triclinic C22H32N2O5 (P1); r²SCAN+rVV10; distance to the next valence band: 0.04 eV
rhombohedral Li2CaP2O7 (R32); r2SCAN; distance to the next valence band: 0.00 eV
orthorhombic CsNa5Se3 (Cmcm); r²SCAN+rVV10; distance to the next valence band: 0.00 eV
rhombohedral KLiPb2Br6 (R3); r²SCAN+rVV10; distance to the next valence band: 0.69 eV
NaTlCuBr3 (P21/m); r²SCAN+rVV10; distance to the next valence band: 0.10 eV
CsAg2NbBr8 (P-1); r²SCAN+rVV10; distance to the next valence band: 0.75 eV
tetragonal CH5B9Br5Cs (P4/nmm); r²SCAN+rVV10; distance to the next valence band: 0.00 eV
orthorhombic SbSeI (Pnma); r²SCAN+rVV10; distance to the next valence band: 0.00 eV